Simulation summary

r2SCAN meta-GGA gives Sc₃O₄Br (P4/mmm, No. 123) (remark: doubtful) a direction-averaged hole mass mh (harmonic mean) of 0.955 m_0.

HSE06 hybrid DFT predicts that BeAl₂SiN₄ (I4̄2m, No. 121) (remark: doubtful) has a direction-averaged hole mass mh (harmonic mean) of 0.691 m_0.

HLE17 predicts that InAl₃SbAs₃ (P3m1, No. 156) has a direction-averaged hole mass mh (harmonic mean) of 0.243 m_0.

rVV10 predicts that Cu₂CrS₄ (copper chromium sulfide) (P4̄2m, No. 111) (remark: doubtful: the gap is so narrow that the bands may be inverted) has a direction-averaged hole mass mh (harmonic mean) of 0.823 m_0.

HSE12s predicts that Rb₄TlBr₅ (rubidium thallium bromide) (I4, No. 79) (remark: doubtful) has a direction-averaged hole mass mh (harmonic mean) of 1.130 m_0.

EV93 predicts that CaBiS₂Cl (C2/m, No. 12) has a direction-averaged hole mass mh (harmonic mean) of 2.003 m_0.

r2SCAN meta-GGA predicts that Al5P3Sb2 (Imm2) has a direction-averaged hole mass mh (harmonic mean) of 0.312 m_0.

optPBE-vdW predicts that K2Li4PSb (Pmm2) (remark: doubtful) has a direction-averaged hole mass mh (harmonic mean) of 0.400 m_0.

r²SCAN-L predicts that CaZnW2O8 (I-4) (remark: doubtful) has a direction-averaged hole mass mh (harmonic mean) of 2.135 m_0.

DFT-LDA gives HfSi₃C₄ (P4̄m2, No. 115) (remark: doubtful) a direction-averaged hole mass mh (harmonic mean) of 0.741 m_0.

HLE17 predicts that Fr₂NaTl₃Cl₆ (francium sodium thallium chloride) (Amm2, No. 38) has a direction-averaged hole mass mh (harmonic mean) of 1.138 m_0.

HSE06 hybrid DFT gives RbSnH₂ (rubidium tin hydride) (C2, No. 5) (remark: doubtful) a direction-averaged hole mass mh (harmonic mean) of 1.345 m_0.

DFT (PBEsol) gives Zn₃TeN₄ (I4̄2m, No. 121) a direction-averaged hole mass mh (harmonic mean) of 0.144 m_0, a Voigt–Reuss–Hill shear modulus of 67.83 GPa, an E_Hill of 176.6 GPa, an elastic stiffness coefficient c11 of 198.7 GPa and an elastic stiffness coefficient c12 of 123.0 GPa.

DFT (PBEsol) gives Pb₅SSe₂Te₂ (R3̄m, No. 166) (remark: doubtful) a direction-averaged hole mass mh (harmonic mean) of 0.113 m_0.

BLYP predicts that Mg₃ZnSn₂O₈ (magnesium zinc tin oxide) (R3̄m, No. 166) (remark: doubtful) has a direction-averaged hole mass mh (harmonic mean) of 1.960 m_0.

DFT (PBEsol) predicts that Rb₂Sr₂AsSb (P4mm, No. 99) has a direction-averaged hole mass mh (harmonic mean) of 0.946 m_0, a Voigt–Reuss–Hill shear modulus of 7.61 GPa, an E_Hill of 19.93 GPa, an elastic stiffness coefficient c11 of 33.82 GPa and an elastic stiffness coefficient c12 of 3.64 GPa.

rVV10 predicts that Pb₃S₂Se (Immm, No. 71) (remark: doubtful) has a direction-averaged hole mass mh (harmonic mean) of 0.136 m_0.

BLYP predicts that K₂SrGeCl₆ (R3, No. 146) (remark: doubtful) has a direction-averaged hole mass mh (harmonic mean) of 1.451 m_0.

r²SCAN+rVV10 predicts that KYIn₂I₃Cl₃ (P1, No. 1) (remark: doubtful) has a direction-averaged hole mass mh (harmonic mean) of 0.989 m_0.

DFT (PBEsol) gives silver tetraiodomercurate (P4̄2m, No. 111) a direction-averaged hole mass mh (harmonic mean) of 0.442 m_0, a Voigt–Reuss–Hill shear modulus of 6.14 GPa, an E_Hill of 16.32 GPa, an elastic stiffness coefficient c11 of 20.03 GPa and an elastic stiffness coefficient c12 of 12.25 GPa.

AM05 predicts that ZrTi₃N₄O₂ (Amm2, No. 38) (remark: doubtful) has a direction-averaged hole mass mh (harmonic mean) of 0.502 m_0.

DFT (PBEsol) predicts that Sr₂AuO₂Cl (R3̄m, No. 166) (remark: doubtful) has a direction-averaged hole mass mh (harmonic mean) of 5.644 m_0.

rev-vdW-DF2 gives PtSeBr2 (P21/m) a direction-averaged hole mass mh (harmonic mean) of 0.871 m_0, a Voigt–Reuss–Hill shear modulus of 12.13 GPa, an E_Hill of 31.01 GPa and a Hill-averaged Poisson ratio of 0.278.

HSE06 hybrid DFT predicts that LaTlOSe₂ (Aem2, No. 39) (remark: doubtful) has a direction-averaged hole mass mh (harmonic mean) of 0.978 m_0.

WC gives Ti₃Pt₃GeSi₂ (Imm2, No. 44) a direction-averaged hole mass mh (harmonic mean) of 0.727 m_0.

DFT-LDA predicts that K₃VSe₄ (potassium vanadium selenide) (I4̄3m, No. 217) has a direction-averaged hole mass mh (harmonic mean) of 0.754 m_0, an elastic stiffness coefficient c11 of 47.64 GPa, an elastic stiffness coefficient c12 of 8.55 GPa and an elastic stiffness coefficient c44 of -5.07 GPa.

rev-vdW-DF2 predicts that K3HF2 (P-3m1) (remark: doubtful) has a direction-averaged hole mass mh (harmonic mean) of 4.348 m_0.

rev-vdW-DF2 gives SrCaNBr (P3̄m1, No. 164) a direction-averaged hole mass mh (harmonic mean) of 3.978 m_0.

DFT (PBEsol) predicts that KLa₂TaS₄O₂ (P1̄, No. 2) (remark: doubtful) has a direction-averaged hole mass mh (harmonic mean) of 1.948 m_0.

PBEsol+U+SOC predicts that MgZn₃STe₃ (R3m, No. 160) has a direction-averaged hole mass mh (harmonic mean) of 0.228 m_0.

r2SCAN meta-GGA gives InAl₃Sb₂As₂ (Amm2, No. 38) a direction-averaged hole mass mh (harmonic mean) of 0.170 m_0.

DFT-LDA gives NaAg₂BiBr₆ (sodium silver bismuth bromide) (R3, No. 146) (remark: doubtful) a direction-averaged hole mass mh (harmonic mean) of 0.957 m_0.